Within SevenNet-0 (machine-learned potential), InGa2AlO6 (space group C2/c) is found to have an arithmetic mean of the Voigt and Reuss shear moduli of 65.57 GPa, a VRH-averaged elastic modulus E of 172.6 GPa, a Poisson's ratio (Voigt–Reuss–Hill average) of 0.316, a longitudinal acoustic velocity (polycrystalline average) of 6.672 km/s, a polycrystalline transverse sound velocity of 3.461 km/s and a θD^el of 511.8 K. Within PBEsol, a (101) slab of BaMg (about 12 Å thick) is found to have an average DOS within approximately ±0.2 eV of the Fermi level of 1.060 states/eV per atom. Within HSE06, an Y atom occupying a La lattice site in CaLaPd5P2 (space group P4/mmm) (1 in 4) is found to have a substitutional energy of 0.10 eV. Within MS-PBEl, a C atom occupying a N lattice site (site 3 of 7) in Sc4In3N7 (space group Imm2) (1 in 14) (remark: doubtful: it includes the strain energy of another functional's geometry) is found to have a substitutional energy of 3.36 eV. The (100) surface of ScFeSi (space group I4/mmm) (7.7 Å film) was studied in MACE-MPA-0 (machine-learned potential), where its surface energy σ equals 1.85 J m-2. The (010) surface of HfTaNiSi2 (space group C2/m) (5.7 Å film) was studied in r2SCAN, where its average DOS within approximately ±0.2 eV of the Fermi level equals 0.761 states/eV per atom. SrMg6AlIn (space group P4mm) was studied in MACE-MPA-0 (machine-learned potential), where its incompressibility equals 36 GPa. Within MACE-MPA-0 (machine-learned potential), In3Ga2Te5 (space group C2/m) (remark: without LO-TO splitting) is found to have an ω_max(Γ) of 109 cm⁻¹. Within HSE06, a neutral O-site vacancy (site 2 of 3) in Hf3SnO8 (space group C2/m) (36-atom cell, from the pure elements) is found to have a defect formation energy of 4.75 eV. Ba2Sr7 (space group P-3m1) was studied in r2SCAN+rVV10, where its average DOS within approximately ±0.4 eV of the Fermi level equals 1.426 states/eV per atom. Within HISS, a (100) slab of IrCu (about 11 Å thick ({111} on the underlying cubic axes), with Pt for the outermost Cu) is found to have an average DOS within approximately ±0.2 eV of the Fermi level of 0.604 states/eV per atom. Within r2SCAN, Mn2FePtNi4 (space group Cmmm) is found to have an average DOS within approximately ±0.4 eV of the Fermi level of 0.518 states/eV per atom, a spin polarisation near the Fermi level of -35.99 %, an arithmetic mean of the Voigt and Reuss shear moduli of 83.14 GPa, a VRH-averaged elastic modulus E of 216.9 GPa, a highest spin magnetic moment among all atomic sites of 3.750 Bohr magnetons and an energy relative to the composition-weighted average of Mn3PtNi4 and Fe3PtNi4 in their Cmmm forms of 5.608 meV per atom.